Q: What does HSE06 give for a Si dangling bond (backed by two O and one Si) with As in place of the Si near the interface of SiO2 on Si0.75Ge0.25(110) strained to Si (1.4 Å into the amorphous SiO2 from interface 1) (remark: one site in one model; shallow levels aren't counted)?
A: The defect charge q stable over the whole Si0.75Ge0.25 bandgap is 0.00 e.